Computed values

With DFT-PBEsol, we obtain for ZnAl3Au2Sc3 (Cm, no. 8) (remark: doubtful: the cell and its end members may not have kept one structure) a mixing enthalpy with respect to C2/m Sc3Au2Zn4 and C2/m Sc3Au2Al4 of -14.09 meV per atom.